sphalerite ZnSe, interstitial iron atom (Fe_i), charge state +1, 3 unpaired electrons, free-carrier scattering neglected, defect concentration 1 × 10²⁰ cm⁻³, T = 300 K, RTA; r2SCAN + T-matrix and Boltzmann transport (remark: this method missed its lab check on dopants that give free carriers; the defect's scattering is probably a little low; leaves out scattering by the defect's spin or reorientation); frequency below which phonons contribute 50% of κ_L 1.3 THz; phonon MFP at 50% thermal conductivity accumulation 110 nm
4H-SiC [P63mc], vacancy of Si next to interstitial H, on the quasi-cubic site of Si, net spin 1 μB at charge -2 and 0 μB at charge -3; r²SCAN (remark: the carrier changes its orbital on the way; such barriers missed their lab check, and real ones can be far lower); electron capture barrier E_b (classical, CCD, initial charge state q = -2) 0.00 eV; Marcus activation energy for electron capture by the defect in charge state -2 0.00 eV
SiH2Cl2* dissociation to SiHCl2* + H* on the (111) face of Si-terminated CoSi2 carrying 1.3 ⁱPr-amd per nm², 1.49 nm² cell, iPr-amd: N,N'-diisopropylacetamidinate; RPBE//rev-vdW-DF2 (remark: the clean surface's cell may differ in width; the clean surface's value is doubtful; it binds differently on the clean surface); coverage-induced shift of the transition-state energy from its clean-surface value, both relative to the gas phase 1.39 eV
splitting of surface-bound SiI3N(CH3)2 into surface-bound N(CH3)2 and SiI3 on the Si-terminated (210) face of HfSi (b shortest, a longest); optB88-vdW//rev-vdW-DF2 (remark: the same calculation in rev-vdW-DF2 missed its lab check; it probably has a faster way to split; only an estimate, as no saddle converged); transition-state energy referenced to the vapour-phase reactant -2.42 eV
YF3(010) surface, ligand transfer F* + Si(CH3)4 → CH3* + SiF(CH3)3, which hands CH3 to a top Y atom (originally bonded to 8 F), surface unit cell of 1.66 nm²; transition-state theory on rev-vdW-DF2//r2SCAN+rVV10 (remark: r2SCAN+rVV10 missed its lab check on barriers); log10 of the reaction rate per free site (s⁻¹) from the gas at 1 Torr and 150 °C -23.8; log10 of the reaction rate per free site (s⁻¹) from the gas at 1 Torr and 250 °C -19.2; log10 of the reaction rate per free site (s⁻¹) from the gas at 1 Torr and 350 °C -16.0; base-10 logarithm of the forward rate constant in s⁻¹ at 150 °C, with the adsorbed state as the initial state -15.6; base-10 logarithm of the forward rate constant in s⁻¹ at 250 °C, with the adsorbed state as the initial state -10.5; base-10 logarithm of the forward rate constant in s⁻¹ at 350 °C, with the adsorbed state as the initial state -7.0
amorphous indium gallium zinc oxide with an atomic ratio of In:Ga:Zn = 5:1:6, O atom (bonded to 2 In and 2 Zn; 3.01 Å from the defect) at an O vacancy with one H 2.7 Å away (charge -1; as H on metal; the missing O was bonded to 1 In and 3 Zn; the metals nearest to the vacant site are Zn at 1.6 Å, Zn at 1.8 Å, In at 2.0 Å, Zn at 2.2 Å and Zn at 3.1 Å); r²SCAN (remark: such values missed their lab check; a learned potential made the glass; it may ionize in a larger cell; metals trap two of the electrons, and in HSE06 such forms are almost never as stable as charge +1); C_Q (e²qQ/h) of ¹⁷O 2.12 MHz; quadrupole asymmetry parameter η 0.41
GaAs model cluster Ga(OH)2(H2O)-AsH2 at the third transition state of its gallium–arsenic bond cleavage by HF in aqueous medium, 4 further explicit waters, etchant at 1 mol/L, a path on which the metal first binds the new group; at this point: Ga-As breaks; ωB97M-V/SMD//B3LYP-D4; WBI(Ga–As_leaving) 0.19; IAO atomic charge at the Ga centre 1.35 e; IAO charge q(As) of the leaving atom 0.18 e
hydroxylated m-ZrO2(001) with 7.5 bridging OH/nm², band of the bend of OH bonded to two Zr (the 2nd highest in wavenumber of 4 such; 3 modes per cell) at the reacting site after the step O-H* + HfCl4 → O-HfCl3* + HCl, 1.1 nm² supercell; r2SCAN+rVV10 (remark: such values missed their lab check in r2SCAN+rVV10; the product may have lower forms); intensity-weighted band centre (harmonic) 739 cm-1; harmonic wavenumber with deuterium substituted for hydrogen 575 cm-1
clean GaAs(110), reaction PH3(g) → PH2* + H* (dissociative adsorption; PH2 goes to the Ga atom and H to the As atom) at two top atoms that face each other across a trough (bare Ga and bare As), 1.35 nm² cell; transition-state theory on r2SCAN+rVV10 (remark: this method missed its lab check on barriers); log10 of the reaction rate per free site in s⁻¹ from the gas at 1 Torr and 400 °C 3.3; log10 of the reaction rate per free site in s⁻¹ from the gas at 1 Torr and 550 °C 3.2; log10 of the reaction rate per free site in s⁻¹ from the gas at 1 Torr and 700 °C 3.1; base-10 logarithm of the rate constant (s⁻¹) at 400 °C, with the adsorbed state as the initial state 7.9; base-10 logarithm of the rate constant (s⁻¹) at 550 °C, with the adsorbed state as the initial state 8.7; base-10 logarithm of the rate constant (s⁻¹) at 700 °C, with the adsorbed state as the initial state 9.3
non-crystalline In-Zn oxide of metal composition In:Zn = 5:1, Zn atom (bonded to 4 O at 1.92 to 2.08 Å), undefected host, quenched structure no. 7; r2SCAN with semicore states (remark: such values missed their lab check; a learned potential made the glass; the sign means little, as η is near 1); ⁶⁷Zn quadrupolar coupling constant C_Q 30.5 MHz
ZrB2 [P6/mmm], vacancy-mediated niobium diffusion, substitutional on the Zr site, paired with V_Zr; r²SCAN; Bader charge of Nb in the lowest-energy configuration 1.37 e; local magnetic moment on Nb in the most stable configuration 0 μB; defect-induced volume change upon relaxation, lowest-energy state -7.4 Å3; shortest Nb-B distance in the lowest-energy state 2.52 angstrom; shortest Nb-Zr distance in the lowest-energy state 3.15 angstrom
alpha-Al2O3 [R-3c], Ge on Al's site next to Mg on Al's site, charge -1, spin 1/2, about C3 symmetry, nucleus: Al with 6 O at 1.84 to 1.99 Å, 3.5 Å from the atom with the most spin, mean of 3 alike; PBEsol on HSE06 geometries (remark: this charge is never the stable one; the isotropic part lacks core polarization); a_iso(²⁷Al) 9.08 MHz; ²⁷Al dipolar hyperfine coupling b (A_∥ = a_iso + 2b) 0.62 MHz
Ge(111) with a monolayer of H (one on each outermost Ge atom), etch step (*Ge)GeHCl2 + H2O(g) → *GeH + GeHCl2(OH)(g) (H2O breaking the last Ge-Ge back bond), 1.25 nm² supercell; HSE06-D3(BJ)//r2SCAN+rVV10 with a ωB97M-V cluster correction (remark: not checked against measurements); reactant adsorption energy (negative if bound) -0.23 eV; ΔE_rxn with reactants and products at infinite separation 0.57 eV; energy of the adsorbed products relative to the separated reactants 0.23 eV; E_des of the gaseous product 0.34 eV
α-quartz GeO2 [P3121], P on Ge's site next to Y on Ge's site, charge +1, spin 1/2, about C1 symmetry, nucleus: Ge with 4 O at 1.74 Å, 3.68 Å from the atom with the most spin; HSE (remark: a lower, rearranged state exists; the isotropic part lacks core polarization); ⁷³Ge Fermi contact hyperfine interaction 0.62 MHz; ⁷³Ge anisotropic hf coupling A_aniso (A∥ = A_iso + 2A_aniso) -0.05 MHz
HF2⁻-induced splitting of the Si–N bond of the water-solvated silicon nitride cluster Si(NH2)2(OH)-NHSiH3, microsolvated with 1 extra H2O, 1 mol·L⁻¹ etchant, associative (via adduct); r2SCAN-D4/SMD//B3LYP-D4 (remark: this method missed its lab check; the change with temperature is unreliable; probably overstates the barrier, as another protonated group would leave first; with so few waters the barrier may be far off; ωB97M-V's Si-N barriers are far below those from measured etch rates); per-bond log10 TST rate (rate in s⁻¹) for 1 M etchant at T = 80 °C 3.6
Si(110):H (1 H per topmost Si), ordered monolayer of the alkyne C12H5F17 (Si-H* + R-C≡CH → Si-CH=CHR*, R = 1H,1H,2H,2H-perfluorodecyl); BEEF-vdW on rev-vdW-DF2 geometries (remark: this kind of calculation missed its lab check); grafting density σ with the lower energy per molecule (tested at 2.39 and 3.19) 2.39 molecules/nm²